Simulation summary

## free-standing HfO2 slab (parent phase: monoclinic P21/c, orientation: (-111), cation layers: 6), bare, doped with 1 Ta for Hf and 1 N for O per 44 Å² cell, dopants in the outermost cation layer
r²SCAN on r²SCAN+rVV10 geometries results
remark: not checked against measurements
solution energy (taking up monoclinic TaON and giving off monoclinic HfO2): 0.051 eV per Ta
Δ(E_vac,near − E_vac,far) on doping (faces near to and far from the dopants): -0.28 eV